Computed values

hexagonal GeO2, yttrium on the germanium site, charge 0, spin 1/2, about C1 symmetry, nucleus: Ge with 4 O at 1.70 to 1.77 Å, 4.03 Å from the atom with the most spin / DFT-HSE06 (remark: a lower, rearranged state exists) / ⁷³Ge quadrupolar coupling constant: 32.2 MHz / asymmetry parameter of the electric-field-gradient (EFG) tensor: 0.55 / Voronoi atomic spin population ρ: 0.000 electrons / N_d↑ − N_d↓ in the atom's PAW sphere: 0.001 electrons